First-principles data

Task: estimate the r2SCAN meta-GGA result for SnPbNi₄(0 0 1) (I4/mmm).
Answer: surface energy 0.2 J/m²

Task: estimate the r2SCAN meta-GGA result for Zr2HgBi2N (P-3m1).
Answer: density 9.60 g/cm³, energy above competing phases 59 meV/atom, cohesive energy 4.30 eV/atom and states at Fermi level 0.43 per eV per atom